Computed values

r2SCAN run on zinc-blende ZnS (#216), Be interstitial defect, at the energy minimum of the migration path (remark: not checked against measurements) finished: relaxation volume (charge +2, Fermi level at the valence band top) = 17.9 Å³, relaxation volume (charge +2, Fermi level at the conduction band bottom) = 36.6 Å³